First-principles data

## amorphous Si₀.₉₂La₀.₀₈O₀.₅₁₈N₀.₉₆₂
r²SCAN+rVV10 results
remark: a learned potential made the glass; this method failed its lab check; its conductivities tend to be low
Allen–Feldman κ at 600 K: 1.39 W m-1 K-1

## amorphous 74.3ZnO-12In₂O₃-7.8Ga₂O₃-6SnO₂ (mol%)
r²SCAN+rVV10 results
remark: a learned potential made the glass; this method failed its lab check; its conductivities tend to be low
Allen–Feldman κ at 100 K: 0.462 W m-1 K-1
Allen–Feldman κ at 150 K: 0.593 W m-1 K-1
Allen–Feldman κ at 200 K: 0.681 W m-1 K-1
Allen–Feldman κ at 250 K: 0.740 W m-1 K-1
Allen–Feldman κ at 400 K: 0.829 W m-1 K-1
Allen–Feldman κ at 500 K: 0.855 W m-1 K-1

## amorphous 70.1HfO₂-29.9Y₂O₃ (mol%)
r²SCAN+rVV10 results
remark: a learned potential made the glass; this method failed its lab check; its conductivities tend to be low
Allen–Feldman κ at 100 K: 0.443 W m-1 K-1
Allen–Feldman κ at 150 K: 0.609 W m-1 K-1
Allen–Feldman κ at 200 K: 0.728 W m-1 K-1
Allen–Feldman κ at 250 K: 0.811 W m-1 K-1
Allen–Feldman κ at 400 K: 0.938 W m-1 K-1
Allen–Feldman κ at 500 K: 0.976 W m-1 K-1

## amorphous Al75Hf25 oxide
r²SCAN+rVV10 results
remark: a learned potential made the glass; this method failed its lab check; its conductivities tend to be low
Allen–Feldman κ at 100 K: 0.409 W m-1 K-1
Allen–Feldman κ at 150 K: 0.645 W m-1 K-1
Allen–Feldman κ at 200 K: 0.833 W m-1 K-1
Allen–Feldman κ at 250 K: 0.976 W m-1 K-1
Allen–Feldman κ at 400 K: 1.22 W m-1 K-1
Allen–Feldman κ at 500 K: 1.30 W m-1 K-1

## amorphous Si88Ti7Al5 oxide
r²SCAN+rVV10 results
remark: a learned potential made the glass; this method failed its lab check; its conductivities tend to be low
Allen–Feldman κ at 100 K: 0.467 W m-1 K-1
Allen–Feldman κ at 150 K: 0.647 W m-1 K-1
Allen–Feldman κ at 200 K: 0.771 W m-1 K-1
Allen–Feldman κ at 250 K: 0.860 W m-1 K-1
Allen–Feldman κ at 400 K: 1.02 W m-1 K-1
Allen–Feldman κ at 500 K: 1.08 W m-1 K-1

## amorphous Si₃₆B₂₁N₁₆H₂₇ (2.011 g/cm3)
r²SCAN+rVV10 results
remark: a learned potential made the glass; this method failed its lab check; its conductivities tend to be low
Allen–Feldman κ at 600 K: 0.723 W m-1 K-1

## amorphous 66.7SnO₂-27.5ZnO-5.8In₂O₃ (mol%)
r²SCAN+rVV10 results
remark: a learned potential made the glass; this method failed its lab check; its conductivities tend to be low
Allen–Feldman κ at 600 K: 0.926 W m-1 K-1

## amorphous 51.5SiO₂-15.6Y₂O₃-28.7ZrO₂-4.2B₂O₃ (mol%)
r²SCAN+rVV10 results
remark: a learned potential made the glass; this method failed its lab check; its conductivities tend to be low
Allen–Feldman κ at 600 K: 0.893 W m-1 K-1

## amorphous 46PbO-40WO₃-14TeO₂ (mol%)
r²SCAN+rVV10 results
remark: a learned potential made the glass; the cells have voids; this method failed its lab check; its conductivities tend to be low
Allen–Feldman κ at 100 K: 0.239 W m-1 K-1
Allen–Feldman κ at 150 K: 0.291 W m-1 K-1
Allen–Feldman κ at 200 K: 0.326 W m-1 K-1
Allen–Feldman κ at 250 K: 0.353 W m-1 K-1
Allen–Feldman κ at 400 K: 0.401 W m-1 K-1
Allen–Feldman κ at 500 K: 0.417 W m-1 K-1

## amorphous Si₉₂H₈ (2.207 g/cm3)
r²SCAN+rVV10 results
remark: a learned potential made the glass; this method failed its lab check; its conductivities tend to be low
Allen–Feldman κ at 600 K: 0.772 W m-1 K-1

## amorphous SiO₀.₈₉₈N₀.₇₃₅
r²SCAN+rVV10 results
remark: a learned potential made the glass; this method failed its lab check; its conductivities tend to be low
Allen–Feldman κ at 600 K: 1.35 W m-1 K-1

## amorphous 81SiO₂-11.9P₂O₅-7.1K₂O (mol%)
r²SCAN+rVV10 results
remark: a learned potential made the glass; this method failed its lab check; its conductivities tend to be low
Allen–Feldman κ at 100 K: 0.382 W m-1 K-1
Allen–Feldman κ at 150 K: 0.512 W m-1 K-1
Allen–Feldman κ at 200 K: 0.603 W m-1 K-1
Allen–Feldman κ at 250 K: 0.670 W m-1 K-1
Allen–Feldman κ at 400 K: 0.791 W m-1 K-1
Allen–Feldman κ at 500 K: 0.837 W m-1 K-1

## amorphous 75.2Al₂O₃-15.2La₂O₃-9.5TiO₂ (mol%)
r²SCAN+rVV10 results
remark: a learned potential made the glass; this method failed its lab check; its conductivities tend to be low
Allen–Feldman κ at 600 K: 1.41 W m-1 K-1

## amorphous 51.7Ta₂O₅-20.7Al₂O₃-27.6GeO₂ (mol%)
r²SCAN+rVV10 results
remark: a learned potential made the glass; this method failed its lab check; its conductivities tend to be low
Allen–Feldman κ at 600 K: 0.839 W m-1 K-1

## amorphous C₇₉H₂₁ (2.713 g/cm3)
r²SCAN+rVV10 results
remark: a learned potential made the glass; the glass is under strong stress; this method failed its lab check; its conductivities tend to be low
Allen–Feldman κ at 600 K: 2.89 W m-1 K-1

## amorphous 49.3In₂O₃-29.9SnO₂-20.9MgO (mol%)
r²SCAN+rVV10 results
remark: a learned potential made the glass; this method failed its lab check; its conductivities tend to be low
Allen–Feldman κ at 600 K: 0.908 W m-1 K-1